Computed values

According to DFT-r2SCAN, the (1 1 0) facet of HfNb2CN2 [I4mm, No. 107] (4.4 Å slab) has an electronic density of states near the Fermi level (within about 0.2 eV) of 0.469 states/eV per atom. According to DFT-r2SCAN, a (110)-oriented film of MgNbCo2 (roughly 9 Å in thickness, outermost Co sites occupied by Ir) has an electronic density of states near the Fermi level (within about 0.2 eV) of 0.534 states/eV per atom. At the DFT (LDA) level, Sc4AgZn [P4/mmm, No. 123] shows an electronic density of states near the Fermi level (within about 0.2 eV) of 1.693 states/eV per atom. According to rVV10, a sheet of HfTe [P4/nmm] (1 layer) has an electronic density of states near the Fermi level (within about 0.2 eV) of 0.885 states/eV per atom. According to DFT-PBEsol, the (1 1 0) facet of VCo2Ga3 [P4/mmm, No. 123] (3.9 Å slab) (remark: doubtful: the average over energy may be far from the value at the Fermi level itself, and can even change the other way) has an electronic density of states near the Fermi level (within about 0.2 eV) of 0.911 states/eV per atom. At the r2SCAN+D3(BJ)-ATM level, Sr2Pd2In3 [C2/m] shows an electronic density of states near the Fermi level (within about 0.2 eV) of 0.459 states/eV per atom. According to HISS, a (100)-oriented film of V3Ga2 (roughly 10 Å in thickness, outermost Ga sites occupied by In) has an electronic density of states near the Fermi level (within about 0.2 eV) of 0.501 states/eV per atom. According to DFT-PBEsol, the (10-11) facet of hcp Ni (3.7 Å slab) has an electronic density of states near the Fermi level (within about 0.2 eV) of 2.067 states/eV per atom, a spin polarization ratio near the Fermi energy of -82.80 % and a maximum local spin moment of 0.770 Bohr magnetons.